BaNp2S4 [Cmcm] by r2SCAN+rVV10 -> current spin polarization 100 %
Sr2F5 [Ibam] by r2SCAN -> current spin polarization -100 %